Computed values

## amorphous InGaZnO₄ cooled from the melt at 270 K/ps, Zn atom (bonded to 5 O; to 6 O without the defect; 3.54 Å from the defect) at interstitial H (charge -1; as H on metal; nearest metals Zn at 1.6 Å, Ga at 2.4 Å, Ga at 2.6 Å, Zn at 3.3 Å and Zn at 3.4 Å)
r2SCAN meta-GGA results
remark: not checked against measurements; a learned potential made the glass; usually not the lowest form at this charge; includes a lasting rearrangement of the glass; without the cell's charged background, about 0.2 eV higher per unit of positive charge; with the core hole its sign may differ
initial-state Zn 1s core-level binding energy shift relative to the Zn average in the defect-free film: -0.51 eV
change in the atom's initial-state Zn 1s binding energy on introducing the defect: -0.16 eV